Simulation summary

Crystal, Space group, System, Theory, dNN(V–P) at q = 0 [Å], off-centre displacement of the V atom at charge 0 [Å], dNN(V–P) at q = -1 [Å], off-centre displacement of the V atom at charge -1 [Å]
InAlP2, P-4m2, "vanadium (V, which isn't a vacancy) on Al's site", DD-RSH-CAM, 2.42, 0.00, 2.47, 0.15